Simulation summary

compound, symmetry, system, method, remark, E_surf [J/m^2]
RbSnInCl6, P312, "(11-20) surface, 3.5 Å film", HSE06, -, 0.09
Fe1 Mn1 Ta2, Fm3̄m, "(110) face, d_slab = 4.3 Å", mBEEF, doubtful: it includes the strain energy of another functional's geometry, 2.66
MgGeO₃ ilmenite, -, "(101̄1) face, d_slab = 8.2 Å", MACE-MPA-0 (machine-learned potential), -, 1.53
As1 Ba2 N1 Zn1, P2₁/m, "(010) face, d_slab = 8.3 Å", PBEsol, -, 0.76
Ni2 Pd5, I4/mmm, "(100) face, d_slab = 4.0 Å", SevenNet-0 (machine-learned potential), -, 1.64
In2 N1 Ni6, Fm3̄m, "(111) face, d_slab = 4.3 Å", LDA, doubtful: it includes the strain energy of another functional's geometry, 1.80
Pt3 Zn2, R3̄m, "(101̄1) face, d_slab = 4.8 Å", LDA, doubtful: it includes the strain energy of another functional's geometry, 2.38
Nb1 Pd1, P4/mmm, "(101) face, d_slab = 6.9 Å", r2SCAN, -, 2.10